Calculated properties

## SrMg2H6 (space group P4/mmm, #123)
GGA-PBEsol results
remark: without LO-TO splitting
maximum zone-center phonon frequency (no LO-TO splitting): 1739 cm^-1

## MgSn2S2Se (space group Immm, #71)
PET-OMat-S (machine-learned potential) results
remark: without LO-TO splitting
maximum zone-center phonon frequency (no LO-TO splitting): 208 cm^-1